Computed values

LaCrAs2 (R-3m), (11-20) surface, 4.0 Å film
functional: HSEsol
net moment: 0.75 μB per atom

NiZnAs (P4/nmm), neutral Zn-on-Ni antisite, 24-atom cell
functional: OFR2
density of states within about 0.4 eV of the Fermi level: 0.373 states/eV per atom

Mn-Pt-Ni compound Mn2Pt6Ni (Fmmm, orthorhombic), (010) surface, 11.3 Å film
functional: DFT (PBEsol)
remark: not the ground state
work function: 5.40 eV

Y-Ru-Ir compound Y5RuIr4 (P4/mmm, tetragonal), (110) surface, 9.6 Å film
functional: DFT (LDA)
remark: doubtful
density of states within about 0.2 eV of the Fermi level: 0.580 states/eV per atom

RhCo3Al4 (P4/mmm), Ru substituting for Rh, 1 in 4
functional: SevenNet-0 (machine-learned potential)
substitution energy: 0.67 eV

Nb3S (C2)
functional: r²SCAN+D3(BJ)
density of states within about 0.4 eV of the Fermi level: 0.575 states/eV per atom

Be2Pr2GeO7 (P-421m)
functional: PBEsol+U+SOC
remark: not the ground state
net moment: 0.32 μB per atom

PdCl2 (palladous chloride), neutral Pd on the Cl site in a sheet, 36-atom cell, Pd-rich
functional: DFT (r2SCAN)
defect formation energy: 2.38 eV

CoCr2Te4, (001) film, about 12 Å thick (on the ordered crystal's own axes), with Se for the outermost Te
functional: DFT (PBEsol)
work function: 4.73 eV

Al3PAs2 (Pm, monoclinic), substitutional C on the P site (site 1 of 2), 1 in 8
functional: DFT (r2SCAN)
substitution energy: 2.63 eV

AgCu2PS4 (Pmn21), Pb substituting for Ag, 1 in 4
functional: DFT (PBEsol)
substitution energy: 0.95 eV

In3Ga3Se5Te (P3m1, trigonal), neutral vacancy on the Ga sublattice (site 1 of 3), 48-atom cell, from the pure elements
functional: PET-OMAD-S+D3(BJ) (machine-learned potential)
defect formation energy: 1.65 eV

Mn2Fe4GeGa (Amm2, orthorhombic)
functional: hybrid DFT (HSE06)
remark: doubtful
energy of formation: -0.07 eV per atom

Pd-Pt-Cu-Al compound Pd3PtCu2Al2 (Fmm2, orthorhombic)
functional: DFT (r2SCAN)
density of states within about 0.4 eV of the Fermi level: 0.263 states/eV per atom
shear modulus (Hill average): 55.97 GPa
Young's modulus (Hill average): 152.4 GPa
energy of mixing from Pt2CuAl and Pd2CuAl in the Pmmm structure: -5.588 meV/atom
Poisson's ratio (Hill average): 0.362
longitudinal speed of sound in a polycrystal: 4.940 km/s

UPO4Cl (Cmcm), (001) surface, 3.5 Å film
functional: PBEsol+SOC
remark: doubtful: differences from other cells or methods may come from unequal k-meshes, smearings or other settings
surface energy: 0.67 J/m²

TaNb5As2P4 (P1, triclinic), substitutional Zr on the Ta site, 1 in 4
functional: DFT (r2SCAN)
substitution energy: -0.58 eV